DFT results

r2SCAN with HSE06 band edges run on BaZnO2 (space group P3_121), missing oxygen atom (remark: further charges may be stable) finished: (2+/+) double donor level above the valence band = 2.01 eV, (2+/+) double donor level below the conduction band = 1.92 eV, (+/0) donor level above the valence band = 2.37 eV, (+/0) donor level below the conduction band = 1.57 eV
hybrid DFT (HSE06) run on alpha-quartz SiO2 (space group P3_221), pair made of interstitial lithium and a substitutional carbon impurity at the oxygen site (remark: the host may rearrange around C_O–Li_i(+3); C_O–Li_i(+3) may not be converged) finished: metastable (3+/2+) triple donor level above the valence band = 1.46 eV, metastable (3+/2+) triple donor level below the conduction band = 6.32 eV
DFT (r2SCAN) run on LaZn3As3 (space group Pnma), La–Zn antisite pair, charge: 0 (remark: ends as another defect, in which an exchanged atom lies far from the site that it was given) finished: total energy change on exchanging the positions of two nearby atoms = 1.73 eV
hybrid DFT (HSE06) run on Nb2Ir2GaSb (space group I-42d), substitutional germanium impurity at the antimony site finished: (0/-) acceptor level above the valence band = 0.00 eV, (0/-) acceptor level below the conduction band = 0.97 eV